Calculated properties

compound; space group; system; method; remark; result
titanium nickel phosphide (TiNiP); Pnma; Co-for-Ni substitution, 1 in 8; r2SCAN meta-GGA; -; substitutional energy 0.04 eV
magnesium manganese nitride (Mg₃MnN₃); P3; neutral Mg antisite on the Mn site, 42-atom cell; r2SCAN meta-GGA; doubtful: the moment doesn't fit the electron count, so bands are partly filled on this k-mesh; "calculated maximum gap around the Fermi energy 0.811 eV; calculated occupied-unoccupied gap 0.000 eV"
Ti-Co-Ni-Al compound TiCoNi₂Al₂; Cmmm; -; r2SCAN meta-GGA; -; calculated E_g 0.00 eV
beta-Al2TiO5; Cmcm; Ru substituting for Al, 1 in 12; r²SCAN+rVV10; doubtful; calculated maximum gap around the Fermi energy 1.347 eV
tantalum niobium molybdenum selenide (Ta₂NbMoSe₈); P6̄m2; neutral Mo antisite on the Ta site, 36-atom cell; r²SCAN+rVV10; -; DOS near E_F (about ±0.4 eV) 0.504 states/eV per atom
Ba2 Bi1 Ca1 Na3 Sb2; Amm2; -; TASK; -; CBM effective mass 0.40 m_e
Br2 H1 La1; P6₃/mmc; 2D slab, 1 layer; HSEsol; -; calculated smallest direct gap 5.221 eV
Sc-Ru-Rh-Ga compound Sc₃RuRh₂Ga₃; P6̄2m; -; r2SCAN meta-GGA; -; mean atomic volume 16.4 Å3/atom